crystal, case, method, remark, "log10 of the net rate per site in s⁻¹, ignoring competing reactions (150 °C)", "log10 of the net rate per site in s⁻¹, ignoring competing reactions (250 °C)", "log10 of the net rate per site in s⁻¹, ignoring competing reactions (350 °C)"
methylated amorphous SiO2 with 2.8 Si-CH3/nm² and 1.4 OH/nm² (model of SiOCH), "reaction O-H* + AlCl3 → O-AlCl2* + HCl at a full inhibitor layer of (dimethylamino)trimethylsilane (bound by SiMe3(NMe2) + H* → SiC3H9* + C2H7N; 0.7 per nm²), cell footprint 1.45 nm², gas pressure set to 10 Pa", transition-state theory on rev-vdW-DF2//r²SCAN+rVV10, "not checked against measurements; from a constrained structure, not a true saddle; one patch of a glass that a learned potential made; the slab may have a lower form; with estimated vibrations", -8.2, -6.7, -5.6